Calculated properties

1. isolated B atom on free-standing pristine single-layer 1H-WSe₂: RPBE-D3(0) on r2SCAN+rVV10 geometries (remark: r2SCAN+rVV10 missed the one such barrier measured; bonds of the sheet break open; a lower site may be missing; the top is no saddle, but the path's highest minimum; only between two bound sites, not for getting free; partly strain, at r2SCAN+rVV10's lattice constant) activation energy for passage through the sheet from the lowest-energy site 0.99 eV
2. orthorhombic zirconium disilicide (ZrSi₂) in Cmcm, fluorine trapped by the zirconium vacancy, F in 1-fold Si coordination, displaced host Si, vacancy-formation cost included, F sourced from HF → H₂ release, removed Zr to elemental Zr: r2SCAN+rVV10 on rescaled r2SCAN geometries (remark: not checked against measurements) energy of solution ΔE_sol (ZPE not included) 4.28 eV, energy of dissolution (r2SCAN ZPVE included) 4.23 eV
3. ZrSiO4 in I41/amd, Al on Si's site next to P on Si's site, charge +1, spin 1/2, about Cs symmetry, nucleus: P with 4 O at 1.54 Å, part of the defect, 5.24 Å from the atom with the most spin: HSE06 hybrid DFT net spin within the atom's Voronoi cell 0.000 electrons
4. surface reaction Si₃H₈* → SiH₃SiH₂SiH₂* + H* on the silicon-terminated (111) face of C54-phase TiSi₂ at an initial CH₃ coverage of 10.3 per nm², in-plane cell area 1.36 nm²: RPBE//rev-vdW-DF2 (remark: the layer has a lower arrangement that the search missed; the surface itself rearranges; the layer rearranges into a lower form than its reference; may include a further rebuilding of the surface; the barrier may be too low, as DFT didn't follow the whole path) transition-state energy referenced to the vapor-phase reactant 2.38 eV
5. near-interfacial V_Si center in a Si₃N₄-on-Si(111) stack, 4.6 Å into the Si from interface 1, Si coordination 4: r2SCAN meta-GGA (remark: one site in one model; a nearby site is lower; a lower state of another sort isn't counted; the same calculation in HSE06 missed its lab check) disproportionation energy U_eff for 2 D^q → D^(q+1) + D^(q−1), q = +1 0.34 eV, disproportionation energy U_eff for 2 D^q → D^(q+1) + D^(q−1), q = 0 0.72 eV
6. a-InGaZnO (In:Ga:Zn = 5:1:3), O atom (bonded to 3 In; to 4 In without the defect; 3.26 Å from the defect) at interstitial H (charge +1; as a hydroxyl; nearest metals In at 2.5 Å, Ga at 2.5 Å, Zn at 2.9 Å, In at 2.9 Å and In at 3.1 Å): r2SCAN meta-GGA (remark: such values missed their lab check; a learned potential made the glass; includes a lasting rearrangement of the glass) C_Q (e²qQ/h) of ¹⁷O 4.34 MHz, asymmetry parameter of the nuclear quadrupole interaction 0.27
7. (2×1) dimer reconstruction of silicon (100) bearing one chemisorbed hydrogen atom on each dimer atom, reaction Si-H* + AlCl3 → Si-Cl* + AlHCl2 (ligand's swap with surface hydrogen), in-plane supercell area of 1.18 nm²: r2SCAN+rVV10 (remark: not checked against measurements) activation energy Ea measured from the adsorbed state 0.87 eV, transition-state energy relative to the separated reactants 0.11 eV, reverse energy barrier from the product state before desorption 0.33 eV, maximum rise in energy from any state to a later one on the full reaction and desorption profile 1.36 eV
8. MgO in Fm-3m, Sb on Mg's site, charge -1: DFT (PBEsol) radial distance R of the 3 nearest O atoms from Sb 2.20 angstrom, k_stretch(Sb–O) for the 3 nearest O atoms 6.0 eV/Å², antimony–oxygen separation for the 4th to 6th closest neighbouring oxygen atoms 2.53 angstrom, Sb–O stretching force constant for the 4th to 6th nearest O atoms 2.1 eV/Å²
9. sapphire (alumina), zirconium–calcium defect pair (Zr_Al–Ca_Al), charge +1, spin 1/2, about C1 symmetry, nucleus: Ca with 6 O at 2.06 to 2.40 Å, part of the defect, 4.08 Å from the atom with the most spin: HSE06 hybrid DFT eQV_zz/h for ⁴³Ca -5.86 MHz, nuclear quadrupole coupling asymmetry η 0.54, net spin within the atom's Voronoi cell 0.015 electrons, Ns↑ − Ns↓ in the atom's PAW sphere 0.004 electrons, p-orbital spin population in the atom's PAW sphere 0.006 electrons, Nd↑ − Nd↓ in the atom's PAW sphere 0.009 electrons
10. B diffusion along the Σ7 (321)[-111] symmetric tilt grain boundary in bcc W: RPBE (remark: the same calculation in r2SCAN missed its lab check) interstitial B migration energy along [1̄11] 0.83 eV, interstitial B migration energy along [14̄5] 4.13 eV
11. W(NtBu)2(NMe2)2 adsorbed on bare hexagonal La2O3(0001), 0.62 intact molecules per nm²: RPBE-D3//r2SCAN+rVV10 (remark: not checked against measurements) ΔE_ads (negative means binding) -1.57 eV
12. a-InGaZnO (In:Ga:Zn = 1:3:2), O atom (bonded to 1 In, 1 Ga and 2 Zn; 3.81 Å from the defect) at interstitial H (charge +1; as a hydroxyl; nearest metals Ga at 2.4 Å, Ga at 2.5 Å, Ga at 2.5 Å, Zn at 2.6 Å and In at 3.1 Å): HSE06 on r2SCAN geometries (remark: such values missed their lab check; a learned potential made the glass) C_Q (e²qQ/h) of ¹⁷O -2.25 MHz